Simulation summary

Within DD-PBE0 on HSE06 geometries, Hf on Si's site next to N on O's site in α-quartz SiO2 (P3221) (charge +2, spin 1/2, about C1 symmetry, nucleus: O with 2 Si at 1.58 to 1.61 Å, 3.46 Å from the atom with the most spin) is found to have an isotropic ¹⁷O hyperfine coupling a of -2.05 MHz, an axial ¹⁷O hyperfine coupling b (A∥ = a + 2b) of -2.03 MHz, a quadrupole coupling eQVzz/h of ¹⁷O of -5.32 MHz and a net spin on the atom (in its Voronoi cell) of 0.009 electrons.